Computed values

| Crystal | Symmetry | System | Method | Remark | γ_surf [J/m2] |
|---|---|---|---|---|---|
| rhombohedral GeSe | R3m, rhombohedral | (11-20)-oriented surface | r2SCAN+rVV10 | - | 0.45 |
| Zr5Pd6Sn9 | P2221, orthorhombic | (100)-oriented surface | r²SCAN | - | 0.58 |
| V6WRu | I4/mmm, tetragonal | (101)-oriented surface | r²SCAN | - | 3.21 |
| W3SeS5 | Cmc21, orthorhombic | (001)-oriented surface | r2SCAN+rVV10 | - | 0.19 |
| CsBa2AgHg2Te2Se2F2 | Cm, monoclinic | (010)-oriented surface | r²SCAN | may be polar | 0.66 |
| Zn7Ga2 | P-31m | (2-1-11) surface | r²SCAN | - | 0.51 |
| Ba3Si6O9N4 | P3 | (10-10) surface | r²SCAN | - | 1.36 |
| Ta3MoS6 | P63/mcm | (11-24) surface | r2SCAN+rVV10 | - | 1.52 |
| VTc2Ge | Fm-3m | (110) surface | r2SCAN+rVV10 | - | 2.78 |
| NiPt3Al4 | R3, rhombohedral | (3-1-21)-oriented surface, spin polarization neglected | r²SCAN | - | 1.86 |
| Mn3GeAs2 | P63/mmc, hexagonal | (10-10)-oriented surface | r²SCAN | - | 0.99 |
| AgV2F7 | P-1, triclinic | (10-1)-oriented surface | r²SCAN | - | 0.70 |